Formula, Symmetry, Theory, Remark, Result, experiment
Fe₂₅Si₉, P3̄, r2SCAN meta-GGA, -, computed Eg 0.00 eV, -
CuH₃IO₆·H₂O, P2₁2₁2₁, HSE06 hybrid DFT, -, computed direct band gap 3.87 eV; computed band gap in the presence of spin-orbit coupling 3.83 eV, -
La₄N₅Zr, I4, r2SCAN meta-GGA, "metallic, and in good metals electrons carry most of the heat", ratio of bulk to shear moduli (K/G) 1.82; longitudinal wave velocity 5.65 km s⁻¹; transverse sound velocity 3.18 km s⁻¹; vm 3.54 km s⁻¹; θ_Debye 408 K; minimum phonon thermal conductivity 1.0 W/(m·K), -
Cu₃S₄Si, I4̄2m, r2SCAN meta-GGA, -, shear modulus G 34.1 GPa; tensile modulus 90.8 GPa; Poisson's coefficient ν 0.33; density 4.14 g/cc; bulk modulus B 90.3 GPa; universal elastic anisotropy (AU) 0.98, -
In₃PTe₃, Pmn2₁, r2SCAN+rVV10, -, formation enthalpy -0.38 eV per atom, -
high-pressure rhombohedral potassium chlorate(V), -, r2SCAN shifted to the HSE06 gap, -, ordinary index no at 589 nm (E ⊥ c) 1.68; index of refraction along c at a wavelength of 589 nm 1.50, "KClO3 (monoclinic, P21/m): refractive index = 1.409 (at 589 nm, lower of two listed indices)"
FeRhTa₄, P4/mcc, r2SCAN meta-GGA, -, saturation magnetization 0.094 T; spin polarization P at the Fermi energy 2 %, -
Co₂S₆Ta₉, P6̄2m, r2SCAN meta-GGA, -, R at λ = 450 nm 45 %; R at λ = 550 nm 44 %; R at λ = 633 nm 50 %; R at λ = 650 nm 50 %, -
CuIrSn₂, P3̄m1, r2SCAN meta-GGA, -, bare intraband plasma frequency ħω_p 6.62 eV; smallest eigenvalue of the unscreened plasma frequency tensor 4.94 eV; lowest plasmon frequency 15.21 eV; plasmonic figure of merit −ε′/ε″ at 633 nm 0.31; total solar absorptance of an opaque surface 36 %; visible transmittance T_vis at a film thickness of 10 nm 24 %, -
In₂IrSm, Cmcm, r2SCAN meta-GGA, -, nearest-neighbour Ir–In distance 2.78 angstrom; nearest-neighbour Sm–Ir distance 2.98 angstrom, -
In₅Mg, C2/m, r2SCAN meta-GGA, -, number of electrons in occupied 5s states per In atom 1.3; In 5s-band center vs. EF (occupied states) -4.68 eV; number of electrons in occupied 5p states per In atom 1.9; In 5p-band center vs. EF (occupied states) -3.51 eV, -
C4H4O2, P-1, HSE06 hybrid DFT, -, computed direct band gap 5.29 eV; computed band gap in the presence of spin-orbit coupling 5.15 eV, -
BaIn₄Sr₂, Immm, r2SCAN meta-GGA, -, elastic modulus c44 29.1 GPa; elastic modulus c55 17.3 GPa; elastic modulus c66 29.2 GPa, -
Ca₂La₂Rh, P4/mmm, r2SCAN meta-GGA, -, D(EF) 0.86 per eV per atom, -
ClO₈ScTc₂, P3̄m1, r2SCAN meta-GGA, -, VB1–VB2 splitting 0.00 eV, -
Ba₂Pd₆SbTe, C2/m, r2SCAN meta-GGA, -, principal EFG component Vzz at the Ba site 4.46 ×10²¹ V/m²; EFG asymmetry parameter η at the Ba site 0.44; abs(CQ) for Ba 25.5 MHz; highest Ba NQR frequency 13.1 MHz; principal EFG component Vzz at the Sb site 5.75 ×10²¹ V/m²; EFG asymmetry parameter η at the Sb site 0.39, -